tetragonal iron thiogallate (FeGa2S4) (space group I-42m, No. 121)
functional: r²SCAN and HSE06
electronic permittivity: 5.52
ionic permittivity: 2.68
refractive index: 2.35
birefringence: 0.025
reflectance below the gap: 0.162
electronic polarisability: 21.1 Å³ per formula unit

tetragonal ScAuTe2 (space group P-421m, No. 113)
functional: r²SCAN+rVV10
energy above hull: 61 meV/atom
cohesive energy: 4.12 eV/atom
density: 8.05 g/cm³
formation energy with spin-orbit coupling: -0.851 eV/atom

tetragonal Ca3BN3 (space group P4/mmm, No. 123), conduction electrons
functional: r²SCAN + spin-orbit coupling
remark: The undoped crystal's own electrons and holes change the coefficient by 10 μV/K or more up to 10¹⁸ per cm³ at 900 K, and the second set's often at heavier doping and lower temperature too. Those values hang on the gap, and on giving electrons and holes the same relaxation time. r2SCAN usually makes a gap too narrow. HSE06 gives these bands a gap of 1.32 eV
Seebeck coefficient at 900 K (doping 1e+18 per cm³): -427 μV/K
Seebeck coefficient at 900 K (doping 1e+19 per cm³): -356 μV/K
Seebeck coefficient at 900 K (doping 1e+20 per cm³): -190 μV/K
Seebeck coefficient at 900 K (doping 1e+21 per cm³): -111 μV/K

monoclinic AlAuAg2F6 (space group C2/m, No. 12), temperature: 300 K
functional: r2SCAN
frequency below which heat is carried in 100 nm grains (50%): 44 cm-1
frequency below which heat is carried in 100 nm grains (90%): 250 cm-1

orthorhombic InP5 (space group Pmc21, No. 26)
functional: HSE06 + spin-orbit coupling
undoped Seebeck coefficient (600 K): -79 μV/K
undoped Seebeck coefficient (900 K): -13 μV/K

SrGe6N8 (space group Imm2)
functional: r2SCAN
powder d: 3.70 pm/V
largest d with pump and harmonic polarised alike: 8.38 pm/V
Miller ratio: 0.057 pm/V

tetragonal Bi2Ba4O (space group I4mm, No. 107), conduction electrons
functional: HSE06 + spin-orbit coupling
Seebeck coefficient at 300 K (doping 1e+18 per cm³): -308 μV/K
Seebeck coefficient at 300 K (doping 1e+19 per cm³): -132 μV/K
Seebeck coefficient at 300 K (doping 1e+20 per cm³): -50 μV/K

tetragonal sodium tetrathiostannate (Na4SnS4) (space group P-421c, No. 114), p-type conduction
functional: HSE06 + spin-orbit coupling
Seebeck coefficient at 300 K (doping 1e+18 per cm³): 597 μV/K
Seebeck coefficient at 300 K (doping 1e+19 per cm³): 400 μV/K
Seebeck coefficient at 300 K (doping 1e+20 per cm³): 211 μV/K
Seebeck coefficient at 300 K (doping 1e+21 per cm³): 70 μV/K